At the GGA-PBEsol level, rock-salt titanium carbide (remark: without LO-TO splitting) shows a highest-frequency Γ mode without LO–TO splitting of 540 cm-1.
According to GGA-PBEsol, cubic Ta3Mo [Fm-3m, No. 225] has a longitudinal wave velocity of the polycrystalline aggregate of 4.517 km s⁻¹, a transverse elastic wave velocity in the polycrystal of 2.111 km s⁻¹ and a Debye temperature derived from elastic moduli of 275.4 K.